Q: What does r²SCAN give for the (211) surface of AlIr2O6 (space group Pbcn)?
A: The surface formation energy is 1.66 J/m2.

Task: estimate the PBEsol result for NbMo2O3 (space group P4/mmm).
Answer: ΔEf -1.62 eV per atom

Q: What does r²SCAN give for monoclinic Ni3Pd (space group C2/m, No. 12)?
A: The volume is 11.8 Å³ per atom.

Task: estimate the r²SCAN result for Cs2Hg3C22 (space group C2/m).
Answer: ΔEf -0.04 eV per atom